B₂Se₄Zn [No. 82] by Meep, on r2SCAN+rVV10 with the gap of HSE06 => flat-lens zone efficiency η under 532 nm illumination 79 %
LaN₃SrTi [No. 15] by Meep, on r2SCAN with the gap of HSE06 => flat-lens zone efficiency η under 532 nm illumination 70 %